Computed values

r2SCAN predicts that a (001)-oriented surface of In₄AgPd₃Ba₂ (space group P-4m2, no. 115) (terminated by Ba over In) has a work function of 1.8 eV.
r2SCAN predicts that a (10-10)-oriented surface of Ga₂Ca (space group P6₃/mmc, no. 194) (terminated by Ga over Ga) has a work function of 4.2 eV.